Task: estimate the rev-vdW-DF2 result for 1T-PtS2 in P-3m1.
Answer: computed VBM–CBM gap 0.21 eV
In experiments on it, the band gap is 0.95 eV.

Q: What does GAM give for ordered Ta1.25Nb0.75N3 in No. 6 (remark: doubtful: it includes the strain energy of another functional's geometry)?
A: The E_mix (ref. Ta2N3 and Nb2N3, both Pnma) is -10.81 meV atom⁻¹.

Task: estimate the DFT (LDA) result for the (100) surface plane of SrMgHfPt2 in No. 119 (4.3 Å film) (remark: doubtful: it includes the strain energy of another functional's geometry).
Answer: surface energy 1.43 J m⁻²

Q: What does DFT (r2SCAN) give for tin-site germanium (Ge_Sn) (site 2 of 2) in Sr9Sn3O2 in No. 164 (1 in 6)?
A: The ΔE_sub is 0.72 eV.

Task: estimate the hybrid DFT (HSE06) result for iridium-site gold (Au_Ir) in TiIrSi in No. 62 (1 in 8).
Answer: density of states within about 0.4 eV of the Fermi energy 0.432 states/eV per atom

Q: What does SOGGA11 give for Ca2CrTaO6 in No. 12 (remark: not the ground state)?
A: The maximum site-projected spin moment is 2.670 Bohr magnetons.

Task: estimate the DFT (PBEsol) result for Cu2ZnZrSe4 in I-42m.
Answer: a 5.702 Å, unit-cell edge length c 11.10 Å, density ρ 5.517 g/cm^3, average nearest-neighbour interatomic distance 2.424 Å and mean separation ⟨d⟩ between copper and its 4 closest neighbors 2.398 Å

Q: What does DFT (PBEsol) give for phosphorus-site tin (Sn_P) (site 1 of 5) in ordered In0.375Ga0.625P in No. 38 (1 in 16) (remark: doubtful)?
A: The ΔE_sub is 1.68 eV.

Q: What does DFT (LDA) give for Ta2Rh3 in No. 43 (remark: doubtful: it includes the strain energy of another functional's geometry)?
A: The ΔEf is -0.48 eV per atom.

Task: estimate the LDA+U result for scandium-site cadmium (Cd_Sc) in scandium orthoniobate in No. 12 (1 in 6).
Answer: total magnetization of the cell 1 Bohr magnetons and maximum site-projected spin moment 0.384 Bohr magnetons

Q: What does r²SCAN+SOC give for the (001) surface of TiNb4C4 in I4/m (4.4 Å film)?
A: The surface energy is 1.96 J m⁻².

Q: What does DFT (PBEsol) give for Ta2Nb2CrN5 in No. 107 (remark: not the ground state)?
A: The volume per atom is 10.2 Å^3/atom.

Task: estimate the DFT (PBEsol) result for the (110) surface plane of Fe4Al3Si in No. 123 (7.9 Å film).
Answer: surface energy 2.37 J m⁻²

Q: What does DFT (LDA) give for Hf6CoP2 in No. 157?
A: The density of states within about 0.4 eV of the Fermi energy is 0.728 states/eV per atom.

Task: estimate the DFT (LDA) result for tellurium-site iodine (I_Te) in V3Te in No. 223 (1 in 8).
Answer: density of states within about 0.4 eV of the Fermi energy 0.685 states/eV per atom

Q: What does HSEsol give for neutral interstitial nitrogen (N_i) in HfZr2N3 in No. 187 (48-atom cell)?
A: The density of states within about 0.4 eV of the Fermi energy is 0.193 states/eV per atom.

Task: estimate the HSE12s+SOC result for the (11-20) surface of GaBNP in P3m1 (4.8 Å film).
Answer: VBM depth below vacuum 5.95 eV

Q: What does DFT (r2SCAN) give for the (100) surface plane of Nb2WTiO8 in No. 65 (3.4 Å film)?
A: The work function φ is 5.55 eV.

Q: What does vdW-DF2 give for a sheet of Ge3As2P in C2/m (1 layer)?
A: The computed minimum direct energy gap is 1.610 eV.

Q: What does r²SCAN+rVV10 give for a neutral oxygen vacancy (V_O) (4-fold site) in barium metatantalate in No. 123 (36-atom cell) (remark: doubtful: the moment doesn't fit the electron count, so bands are partly filled on this k-mesh)?
A: The total magnetization of the cell is 1.482 Bohr magnetons and the maximum site-projected spin moment is 0.128 Bohr magnetons.

Q: What does PET-MAD-S 1.6 (machine-learned potential) give for the (100) surface of Ag2GaAl6 in C2/m (4.2 Å film) (remark: doubtful)?
A: The surface energy is 1.12 J m⁻².

Task: estimate the DFT (PBEsol) result for La4Ce2CoSn2 in No. 38.
Answer: mean separation ⟨d⟩ between cerium and its 2 closest neighbors 3.245 Å

Q: What does DFT (LDA) give for B6AlInSb6As2 in No. 42 (remark: doubtful: it includes the strain energy of another functional's geometry)?
A: The E_mix (ref. B3AlSb3As and B3InSb3As, both Pmm2) is 2.444 meV atom⁻¹.

Q: What does rVV10 give for oxygen-site chlorine (Cl_O) in NiC4N2H8O4 in No. 12 (1 in 8) (remark: doubtful)?
A: The computed largest Eg near the Fermi energy is 1.246 eV.